DFT results

Within rev-vdW-DF2, a single Ni-for-Pt substitution 4.0 Å under the terminating Si plane of PtSi(011) (axes b < a < c) is found to have a Ni height above the topmost atoms of the clean surface of -3.99 angstrom, a Ni off-centering distance of 0.04 angstrom, a shortest d(Ni–Si) of 2.32 angstrom, a shortest d(Ni–Pt) of 2.82 angstrom, an atoms-in-molecules (AIM) charge of nickel of -0.24 e and a largest shift in a host atom's position of 0.14 angstrom.
The reaction [C5H4N]* + MoO2Cl2 → Cl* + [C5H4N]MoO2Cl* at a full inhibitor layer of pyridine (bound by pyridine → C5H4N* + ½ H2; 4.7 per nm²), less one molecule per cell, on bare W(110) (1.48 nm² cell, gas at 10 Pa) was studied in transition-state theory on r²SCAN+rVV10 (remark: not checked against measurements; from a constrained structure, not a true saddle; with estimated vibrations), where its log10 of the pre-exponential factor for the reaction from the adsorbed state in s⁻¹ at 400 °C equals 13.2 and its lg(k/s⁻¹) for the reaction starting from the adsorbed state, 400 °C equals 12.2.
Within r²SCAN molecular dynamics, the recoil ejection of Al from the surface of bare Al(100) (kick 25° from the outward normal at a random open azimuth to the Al atom, which has 8 Al-Al bonds to the surface and is outermost, 1.27 nm² cell at 0 K) (remark: this method missed its lab check on differences between elements' cohesive energies; from the kinematics of one elastic head-on hit from behind, so not a sputtering threshold) is found to have a minimum He ion energy needed to transfer the threshold recoil energy of 12.5 eV, a minimum Ne ion energy needed to transfer the threshold recoil energy of 5.75 eV, a minimum Ar ion energy needed to transfer the threshold recoil energy of 5.85 eV, a minimum Kr ion energy needed to transfer the threshold recoil energy of 7.65 eV, a minimum Xe ion energy needed to transfer the threshold recoil energy of 9.96 eV and a threshold electron energy for knock-on ejection of 65.1 keV.
Within rev-vdW-DF2, gaseous Zn(C11H25NPSe)2 (C11H25NPSe has SMILES CC(C)N=P([Se-])(C(C)(C)C)C(C)(C)C) (from the crystal with space group P21) is found to have a dipole moment of 2.74 D, a lowest normal-mode frequency (harmonic) of 22 cm⁻¹, a mean Zn–Se bond distance of 2.557 angstrom and a mean Zn–N bond distance of 1.990 angstrom.
InGaZnO4 (R3m) with Sb on 11.1% of the Ga sites (1.4×10²¹ cm⁻³) (crystal with Ga and Zn in separate layers, periodic array of neutral dopants, at the undoped r2SCAN lattice, no spin-orbit coupling) was studied in TASK on r²SCAN geometries (remark: not checked against measurements; the conduction band edge is ill-defined), where its shift of the lowest split CBM level upon doping equals -1.146 eV, its spectral weight of the lowest level of the split conduction band edge equals 51 %, its ΔE of the second-lowest split CBM level (doped minus undoped) equals 0.721 eV and its Bloch spectral weight of the next-to-lowest level of the split CB edge equals 48 %.
Within B2GP-PLYP-D3(BJ)//ωB97X-D3(BJ), the gas-phase DEA channel GeCl2(NH2) + e⁻ → GeCl2 + NH2⁻ (remark: not checked against measurements) is found to have a thermodynamic energy threshold E_thr at 0 K of 0.98 eV.
InS2Ta (P-6m2, no. 187) (r2SCAN structure) was studied in PBEsol + Boltzmann transport with a constant mean free path (remark: the same calculation in r2SCAN missed its lab check; so anisotropic that a polycrystal's value can lie far from the mean), where its Hall carrier density at 295 K from the absolute value of the average Hall coefficient equals 1.46 ×10²² cm⁻³ and its μH(295 K) per nm of mean free path equals 1.91 cm2/V·s.
the gas-phase reaction Mn(MeCp)2 → Mn(MeCp) + MeCp was studied in CCSD(T)//PBE0-D3(BJ) (remark: not checked against measurements; a ground state's spin is unsure), where its bond dissociation enthalpy at 298 K equals 301.0 kJ/mol.
substitutional Hf at a site 2.2 Å below the Rh(111) surface was studied in BEEF-vdW on rescaled rev-vdW-DF2 geometries (remark: the same calculation in rev-vdW-DF2 missed its lab check on pure metals), where its substitution energy of Hf for Rh relative to bulk Hf and bulk Rh equals -3.00 eV and its segregation energy relative to the equivalent site 4.3 Å below the surface (negative if this site is favored) equals -0.55 eV.
the aqueous oxidation of the Si-H bond of Si(GeH3)2(SiH3)-H (a cluster model of SiGe) by HO2⁻ (3 further explicit waters, etchant at 1 mol/L, multistep oxidation) was studied in ωB97M-V/SMD//B3LYP-D4 (remark: this method missed its lab check), where its Gibbs energy change ΔG for forming the prereaction complex from the separated reactants at 25 °C equals 27.6 kJ/mol, its Gibbs free energy of the first transition state (Si-O bond formation) relative to the separated reactants at 25 °C equals 34.0 kJ/mol, its ΔGIM relative to the sum of the isolated reactants (adduct intermediate, T = 25 °C) equals 13.7 kJ/mol and its free energy of the product complex with respect to the isolated reactants at 25 °C equals -406.8 kJ/mol.
pseudomorphic Nb/Au(100) (1 monolayer) was studied in r²SCAN+rVV10, where its electronic work function (EWF) equals 4.75 eV, its d_min(first layer–Au_sub) equals 2.86 angstrom, its q_Bader per atom (first layer) equals 0.55 e, its absolute Hirshfeld spin moment per atom of the top layer equals 0.18 Bohr magnetons and its top-layer εd relative to EF equals 0.51 eV.
wurtzite GaN alloyed with Zn and Zr at 25% and 25% of the cation sites, respectively (stress-free, one quasi-random Ga24Zn12Zr12N48 cell, single domain) was studied in DFT (PBEsol) (remark: not checked against measurements), where its elastic modulus C11 equals 252 GPa, its elastic modulus C12 equals 131 GPa, its elastic modulus C13 equals 116 GPa, its elastic modulus C33 equals 186 GPa and its elastic modulus C44 equals 65 GPa.
the homogeneous gas reaction in which MoF6 and SiH(CH3)3 swap ligands to yield MoHF5 and SiF(CH3)3 was studied in PW6B95-D3(BJ)//ωB97X-D3(BJ) (remark: not checked against measurements), where its heat of reaction ΔH at 298 K equals -39.6 kJ/mol.
Within binary-encounter-Bethe (BEB) theory on Hartree-Fock orbitals with an ωB97M-V threshold, gaseous AsH(CF3) (name: hydrido(trifluoromethyl)arsenic) (remark: not checked against measurements) is found to have an electron collisional ionisation rate coefficient in a Maxwellian plasma with kT_e = 2 eV of 1.4e-16 m³/s, an electron collisional ionisation rate coefficient in a Maxwellian plasma with kT_e = 3 eV of 1.2e-15 m³/s, an electron collisional ionisation rate coefficient in a Maxwellian plasma with kT_e = 5 eV of 7.8e-15 m³/s and an electron collisional ionisation rate coefficient in a Maxwellian plasma with kT_e = 10 eV of 4.4e-14 m³/s.
The reaction N-H* + TiCl4 → N-TiCl3* + HCl at a full inhibitor layer of acetylacetone (enol) (bound by Hacac + NH2* → C5H7O2* + NH3; 3.4 per nm²), less one molecule per cell, on amorphous Si3N4 surface with 4.3 NH2 nm⁻² and 4.3 NH nm⁻² (1.16 nm² cell) was studied in ωB97M-V//r²SCAN+rVV10 (remark: not checked against measurements; its edge-sharing tetrahedra may be unusually reactive; one patch of a glass that a learned potential made; the slab has a lower form), where its ΔETS (vs. separated reactants) equals 0.77 eV, its activation barrier from the adsorbed state equals 1.83 eV, its adsorbed-product state energy with respect to the isolated reactants equals 0.68 eV and its reaction energy from the separated reactants to the separated products equals 0.39 eV.
an interstitial hydrogen atom at the commensurate interface between tetragonal MoSi2(110) and the N-terminated (0001) surface of WC-type TaN (most stable interstitial site, one solute atom per 0.71 nm², matched at 4:9 surface cells, rotated by 0.1°, TaN strained by 2.8% and 2.5%) was studied in r2SCAN meta-GGA (remark: not checked against measurements; an idealized interface, with no sites tried inside the TaN), where its E_segr vs interstitial solute in bulk MoSi2 (<0 = bound) equals -1.92 eV.
the gas-phase dissociative electron attachment e⁻ + FeI(CO) → Fe(CO)⁻ + I was studied in CCSD(T)//ωB97X-D3(BJ) (remark: not checked against measurements), where its thermodynamic energy threshold E_thr at 0 K equals 2.51 eV.
Within r²SCAN+rVV10 with PBEsol's Born charges and ε∞, perovskite SrTiO3 with 1 Ba for Sr in 4 formula units ((110) film at 0% biaxial strain, space group Pm, pseudocubic axes a ≤ b, single domain at 0 K and fixed strain) (remark: this method missed its lab check; for one orientation of the dopants; seems to include a switch that may be irreversible; the cell is polar, so this may be a frozen ferroelectric's response; r2SCAN+rVV10 missed a lab check of how strain shifts anatase's soft mode; omits the quantum motion that keeps real SrTiO3 non-polar) is found to have an induced OOP polarization at 1 MV/cm (dielectrically softer sense) of 46.97 μC/cm2 and a volumetric energy storage density (ESD) at 1 MV/cm across the film thickness in the softer bias polarity of 3.51 J/cm³.
Within HSE06 (relaxed in HSE06), chlorine interstitial defect in amorphous In-Ga-Zn oxide of metal composition In:Ga:Zn = 1:2:1 (at a site where it rests at charge -1 as a chloride ion, with Cl bonded to Zn at 2.41 Å, Ga at 2.43 Å, Fermi level at the conduction band minimum, against ½Cl2) (remark: a learned potential made the glass; not checked against measurements; one site in one model; includes a lasting rearrangement of the glass) is found to have a formation energy of the defect in the -1 charge state of -0.66 eV.
Within CCSD(T)//PBE0-D3(BJ), the gas-phase reaction BH2(NHMe) → BH3 + HN=CH2 (remark: not checked against measurements; the saddle lies below the separated products) is found to have a single-step enthalpy barrier at 298 K of 239.1 kJ/mol.
Within rev-vdW-DF2, a coherent V film on TiN(111) whose next N plane is entirely O (remark: the same calculation in r2SCAN+rVV10 missed its lab check on wetting; an idealized termination) is found to have a differential formation energy per atom of monolayer 1, unstrained bulk metal reference (wetting if negative) of 1.55 eV and a γ(1 ML/substrate) − γ(bare substrate), with μ_metal = E_bulk of 3.22 J m⁻².
Within HSE06 on r²SCAN geometries, a Zn atom (bonded to 4 O; 3.92 Å from the defect) at an O vacancy (charge 0; the missing O was bonded to 2 In and 1 Zn; nearest metals In at 1.8 Å, In at 1.8 Å, Zn at 2.9 Å, Zn at 3.4 Å and Ga at 3.6 Å) in a-InGaZnO4 (remark: such values missed their lab check; a learned potential made the glass) is found to have a QCC C_Q for Zn-67 of 28.1 MHz.
oxygen vacancy near the Si4O5N2/Si(001) interface (1.9 Å into the amorphous Si4O5N2 from interface 1, total charge +1, reaction: Si-H-Si → Si-Si + H on a nearby anion) was studied in HISS + transition-state theory with a kT/h prefactor (remark: one path at one site in one model; not checked against measurements), where its base-10 logarithm of the zero-point-corrected forward rate in s⁻¹ at 125 °C equals -12.9, its base-10 logarithm of the zero-point-corrected forward rate in s⁻¹ at 400 °C equals -2.1, its base-10 logarithm of the reverse rate constant (s⁻¹) including zero-point energy at 125 °C equals -18.2 and its base-10 logarithm of the reverse rate constant (s⁻¹) including zero-point energy at 400 °C equals -5.3.
Within RPBE//rev-vdW-DF2, CHCHCHCCCHO* → CCHCHCCCHO* + H* on Ir(211) (remark: not checked against measurements) is found to have a surface reaction energy ΔE, each adsorbate in its own cell of 0.07 eV.